Simulation summary

1. the reaction Ru(PhEt)* + O* → Ru(cyclo[C(CHCH3)CHCHCHCHCH])* + OH* on Ru(10-11), PhEt: ethylbenzene: harmonic transition-state theory on optB88-vdW//rev-vdW-DF2 (remark: the same calculation in rev-vdW-DF2 missed its lab check on barriers; the barrier may be too low, as DFT didn't follow the whole path) lg(k<sub>f</sub>/s⁻¹) at 200 °C, site-normalised, unit coverages 0.8, lg(k<sub>f</sub>/s⁻¹) at 300 °C, site-normalised, unit coverages 2.9, lg(k<sub>f</sub>/s⁻¹) at 400 °C, site-normalised, unit coverages 4.4, log10 of the reverse rate constant in s⁻¹ at 300 °C, per site at unit coverages 2.1